Calculated properties

We ran DFT (LDA) on a neutral vacant strontium site (Va_Sr) in Sr2TiRuO6 (#225) (40 atoms per supercell, pure elements as reference) (remark: doubtful: it includes the strain energy of another functional's geometry) and found that its formation energy E_f is 7.18 eV.
We ran DFT (r2SCAN) on a neutral Sr interstitial in SrMg2Ti2O7 (Imm2) (24-atom cell, from the pure elements) (remark: doubtful) and found that its formation energy E_f is 4.18 eV.
When a neutral vacant potassium site (Va_K) (4-fold site) in K3NiO2 (#92) (24 atoms per supercell, pure elements as reference) is calculated with DFT (PBEsol), the formation energy E_f is 0.64 eV.
When a neutral vacant magnesium site (Va_Mg) (site 1 of 2) in Mg2Pb2SnS5 (#160) (30 atoms per supercell, pure elements as reference) is calculated with DFT (r2SCAN), the formation energy E_f is 3.16 eV.
We ran r2SCAN+SOC on neutral antisite calcium on the barium sublattice (Ca_Ba) (next to 2 Ba, 8 Ca and 4 Sr) in Ba5Sr2Ca5 (#12) (36 atoms per supercell, pure elements as reference) (remark: doubtful: it includes the strain energy of another functional's geometry) and found that its formation energy E_f is 0.14 eV.
We ran SevenNet-l3i5 (machine-learned potential) on neutral zinc in an interstitial position (Zn_i) in fluorite CeO2 (24-atom supercell, O-rich conditions) and found that its formation energy E_f is 2.86 eV.
We ran DFT (PBEsol) on a neutral vacant carbon site (Va_C) (next to 6 Hf) in TiHf2NbC4 (#160) (32 atoms per supercell, pure elements as reference) and found that its formation energy E_f is 1.30 eV.
When a neutral vacant sulfur site (Va_S) (site 2 of 7) in In2Sn3S7 (#11) (48 atoms per supercell, pure elements as reference) is calculated with DFT (PBEsol), the formation energy E_f is 1.50 eV.